Computed values

## wurtzite indium phosphide [P63mc, hexagonal], +4.5% [0001] uniaxial strain
PBEsol results
strain energy per atom: 17.20 meV/atom
uniaxial stress (tension positive): 5.020 GPa

## Sn6CuAg5 [P-3m1, trigonal], (0001)-plane biaxial strain: -1%
CHGNet 0.3.0 (machine-learned potential) results
strain energy per atom: 0.784 meV/atom
half-trace of the in-plane stress tensor (compression negative): -0.499 GPa

## Co3NiSi8 [Cmmm], +0.5% biaxial strain in the (001) plane
PET-MAD-S 1.6 (machine-learned potential) results
strain energy per atom: 0.570 meV/atom
half-trace of the in-plane stress tensor (compression negative): 1.437 GPa

## ordered Ga0.25Al0.75N [P3m1, trigonal], +0.8% [0001] uniaxial strain
WC results
strain energy per atom: 0.721 meV/atom
uniaxial stress (tension positive): 2.660 GPa